## Ga2RuO5 (Cmcm)
DFT-r2SCAN results
formation energy: -1.61 eV per atom

## S7 W3 (#3)
r2SCAN+rVV10 results
formation energy: -0.80 eV per atom

## Lu1 Nb1 O3 (#148)
DFT-r2SCAN results
formation energy: -3.13 eV per atom

## MgGa2GeN4 (Pc)
DFT-r2SCAN results
formation energy: -0.69 eV per atom

## quartz-type BPO4
DFT-HSE06 results
formation energy: -2.38 eV per atom

## O1 S1 Zn2 (#143)
r2SCAN+rVV10 results
formation energy: -1.27 eV per atom

## As1 Ga5 Sc1 (#47)
DFT-r2SCAN results
formation energy: -0.39 eV per atom

## BBi (Cmme)
r2SCAN+rVV10 results
formation energy: 0.31 eV per atom

## Fe4 N1 (#115)
DFT-r2SCAN results
formation energy: 0.10 eV per atom
experimental value: Fe4 N1 (γ', Pm-3m): formation enthalpy = -11.1 kJ/mol, or -0.023 eV/atom (298 K)

## Ge2 O7 W1 (#2)
r2SCAN+rVV10 results
formation energy: -2.04 eV per atom

## Bi1 Fr3 K1 Pt2 Sb3 (#31)
r2SCAN+rVV10 results
formation energy: -0.54 eV per atom

## Mo1 O7 V2 (#69)
r2SCAN+U+rVV10 results
formation energy: -2.19 eV per atom

## Ga2 O4 V1 (#74)
r2SCAN+U results
formation energy: -2.17 eV per atom

## Ba3 O5 Zn2 (#61)
DFT-r2SCAN results
formation energy: -2.32 eV per atom

## Mn3 P4 Y2 (#166)
r2SCAN+rVV10 results
formation energy: -1.05 eV per atom

## Y2ZnGeO6 (Cc)
DFT-r2SCAN results
formation energy: -2.85 eV per atom

## Ba2 Fe6 O11 (#5)
DFT-HSE06 results
formation energy: -2.00 eV per atom

## MgTi3O4 (Fm-3m)
r2SCAN+U results
formation energy: -2.58 eV per atom

## Cu2NbO4F (P21/c)
DFT-r2SCAN results
formation energy: -1.82 eV per atom

## Ge1 O2 Si2 (#5)
DFT-r2SCAN results
formation energy: -1.75 eV per atom

## Ge1 Mn1 O6 Ti2 (#162)
r2SCAN+U results
formation energy: -2.35 eV per atom

## Ni2W2O9 (Cmc21)
r2SCAN+U results
formation energy: -1.57 eV per atom

## Mn3 Pd1 (#123)
DFT-r2SCAN results
formation energy: -0.27 eV per atom

## Ga2 O6 Ti1 Zn1 (#1)
DFT-r2SCAN results
formation energy: -2.33 eV per atom

## Fe1 O6 Sc3 (#187)
r2SCAN+U results
formation energy: -3.25 eV per atom

## Be3 Mn12 Nb8 Zn1 (#10)
DFT-r2SCAN results
formation energy: -0.08 eV per atom

## Co2 Ge5 Mn3 (#156)
DFT-r2SCAN results
formation energy: -0.10 eV per atom

## Ir4Si3 (P-3m1)
DFT-r2SCAN results
formation energy: -0.59 eV per atom

## Ge1 Hg1 Li1 Na1 (#11)
r2SCAN+rVV10 results
formation energy: -0.18 eV per atom

## B6 Co13 Ni10 (#225)
DFT-PBEsol results
formation energy: -0.18 eV per atom

## ZrSn2S4 (C2/m)
r2SCAN+rVV10 results
formation energy: -0.99 eV per atom

## Ce1 Cl7 Cs1 Mn1 (#131)
r2SCAN+U results
formation energy: -2.03 eV per atom